Simulation summary

Compound & Space group & Functional & D(E) averaged from about 0.4 eV below to about 0.4 eV above EF [states/eV per atom] \\
\hline
Hf3AlN & No. 63 & N12 & 0.490 \\